Computed values

| Compound | Space group | Case | Theory | Remark | Result |
|---|---|---|---|---|---|
| Li2SbOF5 | P31 | +1.6% biaxial strain in the (0001) plane | DFT (PBE) | - | elastic strain energy 0.484 meV per atom; mean biaxial stress (tension positive) 1.103 GPa |
| CGe5Si6 | Cm | shear strain of +3.6% between the [001] and [010] directions | DFT (PBEsol) | - | elastic strain energy 5.259 meV per atom; tangential stress 2.448 GPa |
| TiV2NbO8 (titanium vanadium niobium oxide) | C2/m | +0.5% (010) biaxial strain | PET-OMat-S (machine-learned potential) | - | elastic strain energy 0.470 meV per atom; mean biaxial stress (tension positive) 1.380 GPa |
| ErSi2 | P6/mmm | +2% uniaxial strain along [0001] | MACE-MPA-0 (machine-learned potential) | - | elastic strain energy 2.842 meV per atom; uniaxial stress σ (positive in tension) 2.406 GPa |
| orthorhombic BTO | - | (001) in-plane biaxial strain of -2.4%, no out-of-plane cell relaxation | PET-MAD-S 1.6+D3(BJ) (machine-learned potential) | - | elastic strain energy 18.12 meV per atom; mean biaxial stress (tension positive) -10.09 GPa |
| MgPdF4 (magnesium palladium fluoride) | Cmmm | +2% (010) biaxial strain | PET-MAD-S 1.6 (machine-learned potential) | - | elastic strain energy 6.102 meV per atom; mean biaxial stress (tension positive) 3.862 GPa |
| intermetallic Ag3AuCu2Sn2 | Amm2 | -2.25% (001) biaxial strain | DFT (PBEsol) | doubtful | elastic strain energy 5.595 meV per atom |
| In4N3Cl3 | Cm | -0.5% biaxial strain in the (001) plane | DFT (PBEsol) | - | elastic strain energy 0.289 meV per atom; mean biaxial stress (tension positive) -0.398 GPa |
| SrSnO3 (strontium stannate) | Imma | +2.4% axial strain along [100] at fixed cross-section | DFT (PBE) | doubtful | elastic strain energy 5.437 meV per atom |
| V4CP2 | P-62m | -3% uniaxial strain along [11-20] | PET-OMAD-S (machine-learned potential) | doubtful: the cell isn't fully relaxed | elastic strain energy 9.347 meV per atom; uniaxial stress σ (positive in tension) -8.705 GPa |
| RbCd4As3 (rubidium cadmium arsenide) | R-3m | +2% (0001) biaxial strain | PET-OMat-S (machine-learned potential) | - | elastic strain energy 5.268 meV per atom; mean biaxial stress (tension positive) 1.449 GPa |
| LuO7ScSi2 | C2 | +0.8% (010) biaxial strain | MACE-MPA-0 (machine-learned potential) | - | elastic strain energy 1.282 meV per atom; mean biaxial stress (tension positive) 2.089 GPa |
| intermetallic ZrW2 | Fd-3m | uniaxial strain ε = -1.2% along [111] | PET-MAD-S 1.6 (machine-learned potential) | - | elastic strain energy 2.124 meV per atom; uniaxial stress σ (positive in tension) -3.102 GPa |
| intermetallic Mn2FeCo | P4/mmm | +2% axial strain along [001] at fixed cross-section | MEAM (force field) | - | elastic strain energy 3.052 meV per atom; uniaxial stress σ (positive in tension) 4.066 GPa |
| TaN | P-62m | +1.5% biaxial strain in the (10-10) plane, other dimensions held | PET-OMat-S (machine-learned potential) | - | elastic strain energy 11.90 meV per atom; mean biaxial stress (tension positive) 10.58 GPa |
| PtPdSi2 | Pmn21 | -2% uniaxial strain along [100] | PET-MAD-S 1.6 (machine-learned potential) | - | elastic strain energy 2.208 meV per atom; uniaxial stress σ (positive in tension) -2.362 GPa |
| RbLuSe2 | R-3m | +1.5% uniaxial strain along [0001] | SevenNet-0+D3(BJ) (machine-learned potential) | - | elastic strain energy 1.225 meV per atom; uniaxial stress σ (positive in tension) 0.909 GPa |
| intermetallic CuZr | Cmcm | uniaxial strain ε = +2% along [001] | MEAM (force field) | doubtful: it relaxed to a cell whose proportions differ from the given one's by over 8% | elastic strain energy 1.701 meV per atom; uniaxial stress σ (positive in tension) 1.584 GPa |
| 2H-MoTe2 | P63/mmc | +1% uniaxial strain along [11-20] | vdW-DF-cx | - | elastic strain energy 0.950 meV per atom; uniaxial stress σ (positive in tension) 1.079 GPa |
| intermetallic MnCoPdNi | Pmm2 | (100) in-plane biaxial strain of +2.25%, no out-of-plane cell relaxation | MACE-MPA-0 (machine-learned potential) | - | elastic strain energy 15.81 meV per atom; mean biaxial stress (tension positive) 8.225 GPa |
| IrCoSi2 (iridium cobalt silicide) | P21 | uniaxial strain ε = +1% along [100] | PET-OMat-S (machine-learned potential) | - | elastic strain energy 0.632 meV per atom; uniaxial stress σ (positive in tension) 1.596 GPa |
| ε-InSe | P-6m2 | -2.4% biaxial strain in the (0001) plane, other dimensions held | PET-OMAD-S+D3(BJ) (machine-learned potential) | - | elastic strain energy 9.788 meV per atom; mean biaxial stress (tension positive) -2.535 GPa |
| rhombohedral aluminium carbide | - | +3% (0001) biaxial strain | PET-MAD-S 1.6+D3(BJ) (machine-learned potential) | - | elastic strain energy 24.49 meV per atom; mean biaxial stress (tension positive) 10.86 GPa |
| Ga2NP | Pm | -1% (100) biaxial strain | DFT (PBEsol) | - | elastic strain energy 2.238 meV per atom; mean biaxial stress (tension positive) -2.234 GPa |
| LiCuO2 (lithium copper oxide) | P3m1 | shear strain of +1.8% between the [11-20] and [0001] directions | PET-OMat-S (machine-learned potential) | - | elastic strain energy 0.075 meV per atom; tangential stress 0.204 GPa |
| AgCuO (silver copper oxide) | Cmme | +3.6% axial strain along [001] at fixed cross-section | DFT (PBE) | - | elastic strain energy 1.939 meV per atom |
| ordered Ge0.1875Si0.8125 | Pm | -1.5% (001) biaxial strain | PET-OMat-S (machine-learned potential) | - | elastic strain energy 5.906 meV per atom; mean biaxial stress (tension positive) -3.096 GPa |
| ordered W0.25Mo0.75Se2 | P-6m2 | +1% axial strain along [1-100] at fixed cross-section | GFN1-xTB (tight binding) | - | elastic strain energy 0.834 meV per atom; uniaxial stress σ (positive in tension) 1.344 GPa |
| InGa2AlSb4 (indium gallium aluminum antimonide) | R3m | -3% (0001) biaxial strain | PET-MAD-S 1.6 (machine-learned potential) | - | elastic strain energy 17.61 meV per atom; mean biaxial stress (tension positive) -3.244 GPa |
| ordered Ge1.5Si1.5N4 | Pm | +1% (010) biaxial strain | DFT (PBEsol) | doubtful | elastic strain energy 3.055 meV per atom |
| CHfN3Zr3 | P3m1 | shear strain of +0.75% between the [1-100] and [0001] directions | SevenNet-0 (machine-learned potential) | - | elastic strain energy 0.198 meV per atom; tangential stress 0.681 GPa |
| ScCu2InO4 (scandium copper indium oxide) | P-3m1 | (0001) in-plane biaxial strain of -3%, no out-of-plane cell relaxation | PET-OMAD-S+D3(BJ) (machine-learned potential) | - | elastic strain energy 21.32 meV per atom; mean biaxial stress (tension positive) -9.468 GPa |